Simulation summary

Pb2SnF6 in Pcc2, orthorhombic by r²SCAN+rVV10 => density 7.24 g/cm³, energy above competing phases -1 meV/atom, cohesive energy 4.22 eV/atom
ZnCrMoO4 in Imma by r²SCAN+U => density 5.90 g/cm³, energy above competing phases 15 meV/atom
CsRbAsP2 in Fmmm, orthorhombic by r²SCAN => density 3.30 g/cm³, energy above competing phases 18 meV/atom, cohesive energy 2.78 eV/atom
molybdenum dihydride (MoH2) in Fm-3m, cubic by r²SCAN => density 7.64 g/cm³, energy above competing phases 76 meV/atom, states at Fermi level 0.39 per eV per atom
Pd2TiTe2 in I-42d by r²SCAN+rVV10 => density 7.43 g/cm³, cohesive energy 4.37 eV/atom
HfHg in P4/mmm, tetragonal by r²SCAN => density 15.21 g/cm³, energy above competing phases 42 meV/atom, cohesive energy 3.50 eV/atom, states at Fermi level 0.69 per eV per atom
Cs2LiRhF6 in Fm-3m, cubic by r²SCAN+rVV10 => density 5.33 g/cm³, cohesive energy 4.10 eV/atom
LiTaN2 in R-3m, rhombohedral by optB86b-vdW => density 8.64 g/cm³, energy above competing phases 39 meV/atom
platinic oxide (PtO2) in Fd-3m, cubic by r²SCAN => density 9.02 g/cm³, energy above competing phases 73 meV/atom, cohesive energy 4.34 eV/atom; vs experiment: PtO2 (P-3m1): density 10.2 g/cm³
NaLiBe2F6 in I-42d, tetragonal by r²SCAN+rVV10 => density 2.19 g/cm³, cohesive energy 4.91 eV/atom
TlFeS2 in C2/m by r²SCAN+rVV10 => density 5.75 g/cm³, energy above competing phases -31 meV/atom, cohesive energy 3.92 eV/atom; vs experiment: TlFeS2 (raguinite): density 6.29 g/cm³ (calculated from measured cell)
Ra2SrHf3O9 in P21/c, monoclinic by r²SCAN => density 9.24 g/cm³, energy above competing phases 11 meV/atom, cohesive energy 6.88 eV/atom
Rb2NaH2(BH4) in P3m1, trigonal by r²SCAN+rVV10 => density 2.13 g/cm³, energy above competing phases 75 meV/atom, cohesive energy 2.63 eV/atom
Cd2SeI2 in R-3m, rhombohedral by r²SCAN+rVV10 => density 6.16 g/cm³, energy above competing phases 35 meV/atom, cohesive energy 2.34 eV/atom
antimony selenide bromide (SbSeBr) in Pnma, orthorhombic by rev-vdW-DF2 => density 5.37 g/cm³, energy above competing phases -39 meV/atom; vs experiment: density 5.57 g/cm³ (298 K, X-ray)
Li4RuGe in Immm by r²SCAN => density 4.05 g/cm³, energy above competing phases 149 meV/atom, states at Fermi level 0.34 per eV per atom